Computed values

crystal & space group & method & remark & top zone-centre optical mode [cm⁻¹] \\
\hline
tetragonal NaHgSbSe$_{4}$ & I$\bar{4}$ & PBEsol & without LO-TO splitting & 248 \\